Simulation summary

Within r²SCAN, a V_{K}^× center in TlSe-type KInS2 (supercell size: 32 atoms) is found to have a calculated largest gap near EF of 2.776 eV and a calculated E_gap (HOMO-LUMO) of 0.000 eV. Within HSE06, orthorhombic Nb4 Ta4 Ti1 in Fmmm is found to have a density of states within about 0.4 eV of the Fermi energy of 1.171 states/eV per atom and an energy of mixing ΔE_mix (reference states: Ta5Nb4 and Ti5Nb4, both in space group Fmmm) of 13.78 meV atom⁻¹. Within GGA-PBEsol, a Ni_{Co} center (site 7 of 7) in trigonal Co7 Cu3 in P3m1 (Ni doping level: 14.3%) is found to have a lattice parameter a of 2.466 angstrom, a length of lattice vector c of 20.27 angstrom, an average distance from the dopant site to its 12 nearest neighbors of 2.454 angstrom and a per-atom volume change ΔV/V0 of 0.209 %. Within GGA-PBEsol, monoclinic Nb2 S3 in C2/m is found to have a density of states within about 0.4 eV of the Fermi energy of 0.420 states/eV per atom.